Computed values

Calculations on triclinic Hg2Cd4S4TeSe (P1) (biaxial ε∥ = +1.5%, (001) plane) with GGA-PBEsol yield a V/N of 27.3 Å³ per atom. With GGA-PBEsol, we obtain for rhombohedral Ti2Ge3C5 (R3m) a V/N of 12.3 Å³ per atom. Calculations on Al4Se4BrClI2 (P1) with SG4 yield a one-third of the trace of the high-frequency dielectric tensor of 4.258 and an isotropically averaged refractive index n(λ → ∞) of 2.063. With MACE-MPA-0 (machine-learned potential), we obtain for tetragonal Sr-Cu-Ga compound SrCu3Ga (I4mm) (remark: without LO-TO splitting) a highest Γ-point phonon frequency of 178 cm⁻¹. With r²SCAN+SOC, we obtain for LaPd2Au4 (I4/mmm) a formation energy of -0.57 eV per atom. Calculations on rhombohedral Co-Pt compound CoPt3 (R-3m) with HSE yield an electronic density of states near the Fermi level (within about 0.2 eV) of 0.449 states/eV per atom, a spin polarization ratio near the Fermi energy of -9.06 % and a largest on-site spin moment of 2.357 μB. Measurements on CoPt3 (Cu3Au type, Pm-3m) find an ordered moment of 1.64 μB (for Co, atomically ordered). With rev-vdW-DF2, we obtain for tetradymite (Bi2Te2S) (R-3m) (shear strain of +3.6% between the [11-20] and [0001] directions) a lowest Γ-point phonon frequency excluding acoustic modes (imaginary reported as negative) of 36.93 cm⁻¹. With r²SCAN, we obtain for orthorhombic ordered In0.5Ga0.5As (Pmc2_1) a lowest Γ-point phonon frequency excluding acoustic modes (imaginary reported as negative) of 44.32 cm⁻¹, an isotropic average of the lattice thermal conductivity tensor at room temperature of 17.71 W/(m K) and an average lattice thermal conductivity of the isotopically pure crystal at room temperature of 17.80 W/(m K). Experimentally, In0.5Ga0.5As (alloy, F-43m) has a thermal conductivity of 0.05 W/(cm K), or 5 W/(m K) (polycrystal, lattice part, minimum of the alloy series). Calculations on tetragonal yttrium scandium indium nitride YScIn2N4 (P4mm) (-3% uniaxial deformation along [001]) with r²SCAN yield a strain energy of 9.581 meV per atom and a tension-positive uniaxial stress of -8.172 GPa. Calculations on GaAl4As5 (I-4m2) with MACE-MPA-0 (machine-learned potential) yield a Debye temperature from elastic constants of 347.1 K. Calculations on trigonal TiSi2C3 (P3m1) with PET-OMAD-S (machine-learned potential) (remark: without LO-TO splitting) yield a highest Γ-point phonon frequency of 818 cm⁻¹. With DFT-LDA, we obtain for hexagonal lithium copper sulfide LiCuS (P6_3/mmc) a computed energy band gap of 0.82 eV. Measurements on LiCuS (phase not stated) find an optical gap of 2.5 eV (forbidden direct transition assumed, sputtered film, optical transmission and reflection).